At the HSE06 level, ordered Sc0.5Al0.5N in No. 115 shows a volume of 12.3 Å³/atom. According to MACE-MPA-0 (machine-learned potential), a neutral vacancy on the Cu sublattice (V_Cu) (next to 3 Ca and 6 In) in Ca1 Cu1 In1 in No. 157 (relative to the pure elements, supercell of 27 atoms) has a formation energy of 0.46 eV. At the r²SCAN level, a neutral vacancy on the Zn sublattice (V_Zn) in Al1 Co1 Rh1 Zn1 in No. 216 (32-atom simulation cell) shows a density of states within about 0.4 eV of the Fermi level of 0.642 states/eV per atom. At the HSE03 level, the (001) surface plane of Ag1 Hf1 Sc1 in No. 62 (6.0 Å thick film) shows a work function of 3.62 eV.